The (013) surface of BaY2NiO5 (Immm) was studied in band alignment (HSE06, as a correction to r2SCAN+U+rVV10) (remark: from the mean of two faces 0.6 eV apart; about 1.0 eV more on a face of like energy), where its HSE06 hole injection barrier from InP at the lowest-energy surface equals -0.48 eV.

The (11-1) facet of Sr2GaSbO6 (C2/m) was studied in band alignment (HSE06, as a correction to r2SCAN+rVV10) (remark: from the mean of two faces 2.1 eV apart; about 2.1 eV more on a face of like energy), where its HSE06 hole injection barrier from InP at the lowest-energy surface equals 0.40 eV.

Within band alignment (HSE06, as a correction to r2SCAN+rVV10), the (11-1) facet of Sr2DyRuO6 (C2/m) (remark: from the mean of two faces 1.0 eV apart; about 1.5 eV more on a face of like energy; 4f levels left out) is found to have a HSE06 hole injection barrier from InP at the lowest-energy surface of -0.41 eV.